Computed values

formula  symmetry  case  functional  remark  highest-frequency Γ mode without LO–TO splitting [cm-1]
AlBCr2  No. 194  under uniaxial strain of -0.8% in the [11-20] direction  DFT (PBEsol)  without LO-TO splitting  731